Simulation summary

With r2SCAN+rVV10, we obtain for PbSiN2 (No. 156) (remark: doubtful) an electron band mass of 0.59 mₑ.

Calculations on SnGeSi4O12 (No. 5) (-2% isotropic strain within the (001) plane) with revPBE+D3 yield an electron band mass of 0.68 mₑ.

With GLLB-SC, we obtain for CsPbBrCl2 (P4/mmm) (-3% biaxial strain in the (100) plane) (remark: doubtful: the result may have an error that comes from the set-up or the analysis) an electron band mass of 0.26 mₑ.

Calculations on GaAlS3 (No. 8) with GGA-PBEsol yield an electron band mass of 0.59 mₑ.

Calculations on GaAlN2 (Pmn21) (+3% biaxial strain in the (100) plane) with GGA-PBEsol yield an electron band mass of 0.23 mₑ.

With revPBE, we obtain for AuScO2 (No. 194) an electron band mass of 0.60 mₑ.

With GGA-PBE, we obtain for PWO (PbWO4) (No. 141) an electron band mass of 0.92 mₑ.

Calculations on γ-silicon nitride ((110) biaxial strain, ε∥ = +1.6%, ε⊥ = 0) with GFN1-xTB (tight binding) yield an electron band mass of 1.01 mₑ. In the lab, Si3N4 (amorphous) shows an electron mass of 0.5 m_e (film, approximate value).

Calculations on a two-dimensional (2D) nanosheet of In3Al2GaS6 with GGA-PBEsol yield an electron band mass of 0.48 mₑ.

With WC, we obtain for Al3AsSb2 (No. 119) an electron band mass of 0.13 mₑ.

Calculations on α-lead(II) fluoride (No. 62) (+3.6% isotropic strain within the (001) plane) with vdW-DF-cx yield an electron band mass of 0.84 mₑ.

Calculations on Ga5P3As2 (No. 160) with LDA yield an electron band mass of 0.05 mₑ.

With mBJ, we obtain for HfSnSi2O8 (No. 3) an electron band mass of 0.57 mₑ.

With PBE+D4, we obtain for Ga2Al2AsP3 (No. 42) (-1% uniaxial strain parallel to [010]) an electron band mass of 0.34 mₑ.

With GGA-PBEsol, we obtain for YSc4In2N7 (No. 160) (-2% isotropic strain within the (11-20) plane) (remark: doubtful) an electron band mass of 0.46 mₑ.

Calculations on Mo2SeTe3 (P-6m2) with GLLB-SC yield an electron band mass of 0.67 mₑ.

Calculations on Mg5ZnSe6 (Cmmm) with LDA (remark: doubtful) yield an electron band mass of 0.18 mₑ.

With WC, we obtain for a two-dimensional (2D) nanosheet of SnGeSSe (+2% uniaxial strain along the shortest lattice vector, other dimensions fixed) (remark: doubtful) an electron band mass of 0.16 mₑ.

With GGA-PBEsol, we obtain for B1 cesium iodide (-3% isotropic strain within the (001) plane) an electron band mass of 0.33 mₑ. In the lab, unstrained CsI (CsCl type, Pm-3m) shows an electron mass of 0.42 m_e (band mass, not polaron mass).

Calculations on cubic BTO (No. 221) (-2% uniaxial strain parallel to [001]) with PBEsol+U yield an electron band mass of 0.62 mₑ. In experiments on unstrained BaTiO3 (P4mm), the electron mass is 6.5 m_e.

With GGA-PBEsol, we obtain for Sc2InAl2N5 (No. 139) (-1% uniaxial strain parallel to [001]) an electron band mass of 0.28 mₑ.

With LDA, we obtain for YGaAl2N4 (No. 12) (+0.5% uniaxial strain parallel to [100]) an electron band mass of 0.43 mₑ.

With LDA+SOC, we obtain for lithium sulfide (Li2S) (No. 136) an electron band mass of 0.47 mₑ.

Calculations on Ge2C3 (No. 166) with r2SCAN+SOC yield an electron band mass of 0.18 mₑ.